Computed values

In₂GeTe (space group I4̄2d, #122)
functional: r2SCAN+rVV10
E_f: -0.21 eV per atom

Cd(NH₂)I (space group Pmma, #51)
functional: r2SCAN+rVV10
E_f: -0.45 eV per atom